| Formula | Case | Method | Remark | Increase in infrared intensity per cell (equivalent single line of the same height) [km/mol] |
|---|---|---|---|---|
| bare Co(0001) | gain peak (mostly the antisymmetric deformation of CH3 bonded to C) in the infrared difference spectrum (after less before, reacting groups only, field normal to the surface, 20 cm-1 line width) of the step EtSH → SEt* + H* (EtSH dissociates at a bond to H), 0.8 nm² cell | r2SCAN+rVV10 | not checked against measurements; the product may have lower forms | 2.7 |
| (101)-oriented alpha-cristobalite SiO2 with 4.9 Q3 Si-OH surface sites per nm² | gain peak (mostly the antisymmetric C-H stretch of CH3 bonded to C) in the infrared difference spectrum (after less before, reacting groups only, field normal to the surface, 20 cm-1 line width) of the step O-MoCl4* + AlEt3 → O-MoEtCl3* + AlEt2Cl (earlier: MoCl5 binds at O-H and loses Cl as HCl), 1.6 nm² cell | r2SCAN+rVV10 | not checked against measurements; the product may have lower forms | 2.0 |
| clean InP(110) slab | gain peak (mostly the antisymmetric C-H stretch of CH3 bonded to Si) in the infrared difference spectrum (after less before, reacting groups only, field normal to the surface, 20 cm-1 line width) of the step SiMe3(NMe2) → SiMe3* + NMe2*, 1.5 nm² cell | r2SCAN+rVV10 | not checked against measurements; the product may have lower forms | 10 |
| hydroxylated α-Al2O3(0001) with a bridging OH density of 15.3 nm⁻² | gain peak (mostly the symmetric C-H stretch of CH3 bonded to Si) in the infrared difference spectrum (after less before, reacting groups only, field normal to the surface, 20 cm-1 line width) of the step O-H* + O-SiMe2(NMe2)* → (O)2SiMe2* + HNMe2 (earlier: SiMe2(NMe2)2 binds at O-H and loses NMe2 as HNMe2), 1.4 nm² cell | r2SCAN+rVV10 | not checked against measurements; the product may have lower forms | 11 |
| amorphous HfO2 slab bearing 6.7 OH per square nanometer of surface | gain peak (mostly the O-H stretch of OH bonded to two Hf; the lower in wavenumber of 2 such) in the infrared difference spectrum (after less before, reacting groups only, field normal to the surface, 20 cm-1 line width) of the step O-HfCl3* + H2O → O-HfCl2(OH)* + HCl (earlier: HfCl4 binds at O-H and loses Cl as HCl), 1.2 nm² cell | r2SCAN+rVV10 | not checked against measurements; one small patch, and a learned potential made the glass; the product may have lower forms | 13 |
| Si(001)-(2×1):H surface (termination intact outside the sites involved) | gain peak (mostly the symmetric B-H stretch of BH2 bonded to two Si) in the infrared difference spectrum (after less before, reacting groups only, field normal to the surface, 20 cm-1 line width) of the step B2H6(g) → BH3* + BH3(g) (at the two atoms of one dimer (bare Si and bare Si)), 2.4 nm² cell | r2SCAN+rVV10 | not checked against measurements; the product may have lower forms | 22 |
| Si0.5Ge0.5(100) with every dimer's Si capped by OH and its Ge by H, the OH groups on alternate sides of the row | gain peak (mostly the antisymmetric C-H stretch of CH3 bonded to N; the higher in wavenumber of 2 such) in the infrared difference spectrum (after less before, reacting groups only, field normal to the surface, 20 cm-1 line width) of the step O-H* + Hf(NMe2)4 → O-Hf(NMe2)3* + HNMe2, 1.2 nm² cell | r2SCAN+rVV10 | not checked against measurements; one random arrangement of the alloy; the product may have lower forms | 6.8 |
| clean Ge(001)-(2×1) surface | gain peak (mostly the Ge-H stretch of GeH bonded to B and two Ge) in the infrared difference spectrum (after less before, reacting groups only, field normal to the surface, 20 cm-1 line width) of the step BH3(g) → BH2* + H* (at the two atoms of one dimer (bare Ge and bare Ge)), 2.6 nm² cell | r2SCAN+rVV10 | not checked against measurements; other bonds also changed, which the equation doesn't show; the product may have lower forms | 14 |
| clean Cu(100) surface | gain peak (mostly the antisymmetric C-H stretch of CH3 bonded to Si; the lower in wavenumber of 2 such) in the infrared difference spectrum (after less before, reacting groups only, field normal to the surface, 20 cm-1 line width) of the step SiMe3(NMe2) → SiMe3* + NMe2*, 1.0 nm² cell | r2SCAN+rVV10 | not checked against measurements; the product may have lower forms | 10 |
| clean Mo(110) surface | gain peak (mostly the C-H stretch of CH bonded to two C and N) in the infrared difference spectrum (after less before, reacting groups only, field normal to the surface, 20 cm-1 line width) of the step SiH3(NiPr2) → SiH3* + NiPr2*, 1.1 nm² cell | r2SCAN+rVV10 | not checked against measurements; the product may have lower forms | 83 |
| bare MgO(100) | gain peak (mostly the C-H stretch of CH3 bonded to N; the highest in wavenumber of 3 such) in the infrared difference spectrum (after less before, reacting groups only, field normal to the surface, 20 cm-1 line width) of the step SiMe3(NMe2) → SiMe3* + NMe2*, 1.4 nm² cell | r2SCAN+rVV10 | not checked against measurements; the product may have lower forms | 5.4 |